According to DFT-PBEsol, (La, Na) co-doped Ruddlesden-Popper Sr$_{4}$Ti$_{3}$O$_{10}$ (2 La and 2 Na on Sr sites per 2 formula units) (lowest arrangement found, stress-free, space group Pc, the ideal Ruddlesden-Popper cell's axes a ≤ b, single domain at 0 K and fixed strain) (remark: the same calculation in r2SCAN+rVV10 missed its lab check; the Ruddlesden-Popper cell can't hold tilts that may lower it; the cell is polar, so this may be a frozen ferroelectric's response; its symmetry isn't settled) has a mean static permittivity of 93.1, a static permittivity along a of 129, a static permittivity along b of 129 and a static permittivity along c of 21.7.
At the r²SCAN on HSE06 geometries level, a complex of the hydrogen interstitial and a substitutional gallium impurity at the magnesium site ($\mathrm{H_{i}}$–$\mathrm{Ga_{Mg}}$) in MgO [Fm$\bar{3}$m] (charge +1, spin 1/2, about C4v symmetry, nucleus: Mg with 6 O at 2.08 to 2.12 Å, 4.46 Å from the atom with the most spin, mean of 4 alike) (remark: this charge is never the stable one; the isotropic part lacks core polarization) shows an isotropic ²⁵Mg hyperfine coupling a of -3.48 MHz and an axial ²⁵Mg hyperfine coupling b (A∥ = a + 2b) of -0.30 MHz.
At the r²SCAN on r²SCAN+rVV10 geometries level, a surface W atom (bonded to 10 W, and to In of the adsorbate; level with the adsorbate-free surface's top heavy atom; one of 3 alike) beside reacted InCl3 (split into In (on W) and 3 × Cl (on W)) on adsorbate-free W(110) (surface coverage 0.88 nm⁻²) (remark: other products may be lower) shows a Bader charge of W (ground state) of -0.07 e, a Bader charge of W (with the core hole, counting its charge) of -0.68 e and a range of the initial-state W 4f7/2 shifts over the like atoms (highest less lowest) of 0.16 eV.
According to binary-encounter-Bethe (BEB) theory on G0W0 levels//ωB97X-D3(BJ), gaseous ReH3 (name: rhenium trihydride) (remark: not checked against measurements; a ground state's spin is unsure) has an electron-impact ionization rate coefficient (Maxwellian electrons, kT = 2 eV) of 3.3e-16 m³/s, an electron-impact ionization rate coefficient (Maxwellian electrons, kT = 3 eV) of 2.5e-15 m³/s, an electron-impact ionization rate coefficient (Maxwellian electrons, kT = 5 eV) of 1.4e-14 m³/s and an electron-impact ionization rate coefficient (Maxwellian electrons, kT = 10 eV) of 6.5e-14 m³/s.
According to rev-vdW-DF2, the band of the bend of OH bonded to Si (6 modes per cell) at the reacting site before the step O-H* + HfCl4 → O-HfCl3* + HCl on hydroxylated α-quartz SiO$_{2}$(10$\bar{1}$0) with 7.6 vicinal Si–OH per nm² (cell covering 1.3 square nanometres) (remark: not checked against measurements) has an infrared intensity (per cell, field normal to the surface) of 160 km/mol.
According to RPBE//r²SCAN+rVV10, the removal of one surface atom as H2O(g) on hydroxylated α-Al2O3(1-102), with 4.1 terminal OH and 4.1 bridging OH per nm², after adsorbing 3.3 HF per nm² (simulation cell with a 1.22 nm² cross-section parallel to the surface) (remark: not checked against measurements; an upper bound; the starting surface has a lower form) has a removal energy (at the easiest site found, with any ligands taken from the surface) of 0.99 eV.
At the LAK on r²SCAN geometries level, an O atom (of a hydroxyl; neighbours Ga at 1.93 Å (which has 4 O), In at 2.21 Å (5 O); H at 0.974 Å; 0.97 Å from the defect) at interstitial H (charge +1; as a hydroxyl; nearest metals Ga at 2.4 Å, Ga at 2.6 Å, In at 2.6 Å, Zn at 2.8 Å and In at 3.3 Å) in amorphous In-Ga-Zn oxide (In:Ga:Zn = 1:4:1) (remark: such values missed their lab check; a learned potential made the glass; includes a lasting rearrangement of the glass) shows a quadrupole coupling C_Q of ¹⁷O of 7.33 MHz and a field-gradient asymmetry η of 0.71.
At the r²SCAN+rVV10 level, the reaction Ge-S + NH3 → Ge-NH2 + H-S of one molecule with one Ge-S bond in amorphous-phase GeS$_{2}$ (at one typical 2.22 Å bond of the attacked GeS4 unit, leaving S shared by 2 Ge with a bond angle of 100°, transition-state values) (remark: a learned potential made the glass; other bonds change too; the highest of 2 saddles) shows an imaginary wavenumber with the rest of the glass held still of 59 cm-1, a distance from the attacked Ge to the leaving S of 3.07 Å, a distance from the attacked Ge to the molecule's N of 1.97 Å, a distance from the molecule's N to the transferred H of 1.04 Å and a distance from the leaving S to the transferred H of 2.04 Å.